Calculations on WCl_ad on the Si-terminated (112) facet of tetragonal WSi$_{2}$ in the presence of 12.1 preadsorbed silicon atoms per nm² (A = 1.24 nm²) with rev-vdW-DF2 yield a shortest bond from adsorbate W to surface Si of 2.48 Å, a shortest bond from adsorbate W to surface W of 3.17 Å and a W-Cl bond length within the adsorbate of 2.42 Å.